Calculations on SiClI* → SiI* + Cl* on the Si-terminated C54-TiSi2(111) surface with rev-vdW-DF2 (remark: not checked against measurements) yield a reaction energy at infinite separation of the adsorbed species of 0.08 eV.

With optB88-vdW//rev-vdW-DF2, we obtain for CHC* → C2* + H* on Mo(110) already carrying 14.3 × 10¹⁴ O adatoms/cm² (slab area 1.12 × 10⁻¹⁴ cm² per cell) (remark: not checked against measurements; the surface itself rearranges; the layer rearranges into a higher form than its reference, and a lower one may exist; an adsorbed atom has sunk below the surface; the search may have missed a lower arrangement of the layer) a reaction energy at infinite separation of the adsorbed species of 0.39 eV.

With r2SCAN+rVV10//rev-vdW-DF2, we obtain for the reaction CHCCHC* → CCHC* + CH* on Ir(111) (remark: not checked against measurements) a reaction energy at infinite separation of the adsorbed species of -0.08 eV.

With rev-vdW-DF2, we obtain for H atom transfer from adsorbed CH2CH to the Si-terminated Mo3Si(110) surface, leaving CH2C* (remark: not checked against measurements) a reaction energy at infinite separation of the adsorbed species of 0.28 eV.

With r2SCAN+rVV10//rev-vdW-DF2, we obtain for the elementary step *SiClF3 → *SiF3 + *Cl on tetragonal-phase MoSi2(110) with mixed Mo/Si termination (remark: not checked against measurements) a reaction energy at infinite separation of the adsorbed species of -1.11 eV.

Calculations on the reaction AlH2(dmap)* → AlH2* + dmap* on Cu(111) (dmap: 1-dimethylamino-2-propoxide) with rev-vdW-DF2 (remark: this method puts whole depositions too far uphill) yield a reaction energy at infinite separation of the adsorbed species of 1.30 eV.

Calculations on the bond scission of adsorbed Al(CH3)Cl2 that gives Al(CH3)Cl* and Cl* on ruthenium (0001) with rev-vdW-DF2 (remark: this method puts whole depositions too far uphill; a bond is so stretched that an adsorbate may be little more than its pieces) yield a reaction energy at infinite separation of the adsorbed species of -0.09 eV.

Calculations on the reaction H* + H* → H2(g) (recombinative desorption) at neighbouring atoms of two dimers in one row (Si-H and Si-H) on Si0.5Ge0.5(001) 2×1 surface under H coverage (slab model with a 2.46 nm² lateral cell) with HSE06-D3(BJ)//r2SCAN+rVV10 (remark: not checked against measurements; one random arrangement of the alloy) yield an energy of reaction to the separated products of 2.36 eV, a reaction energy with products still adsorbed of 2.29 eV and an E_des of the gaseous product of 0.07 eV.

With rev-vdW-DF2 on r2SCAN+rVV10 geometries, we obtain for the reaction Si-C + NH3 → Si-NH2 + H-C of one molecule with one Si-C bond in H-containing amorphous SiOCN (11 at.% H, simulated as Si40O40N18C10H14) (arithmetic mean across 3 typical bonds) (remark: the same calculation in r2SCAN+rVV10 missed its lab check on reaction energies; the glass is a bond-switching model) a net reaction energy E_rxn (reference: molecule in vacuum and empty glass matrix, negative values favorable) of 0.66 eV.

With optB88-vdW//r2SCAN+rVV10, we obtain for the reaction MoO2Br2 → MoO2Br* + Br* on amorphous MoO3 surface bearing 4.1 OH groups per square nanometer, a model of the native oxide on Mo metal (1.46 nm² of surface per supercell) (remark: not checked against measurements; one patch of a glass that a learned potential made) an energy change of reaction from isolated reactants to adsorbed products of -0.67 eV.

Calculations on *Mo(HF)NF4 → *MoNF4 + *HF on β-Mo2N(001) (Mo/N-terminated) with optB88-vdW//rev-vdW-DF2 (remark: this method puts whole depositions too far uphill) yield a reaction energy at infinite separation of the adsorbed species of -1.24 eV.

Calculations on RhCl(CO)2* → RhCl(CO)* + CO* on Rh(211) with RPBE//rev-vdW-DF2 (remark: this method puts whole depositions too far uphill) yield a reaction energy at infinite separation of the adsorbed species of -0.61 eV.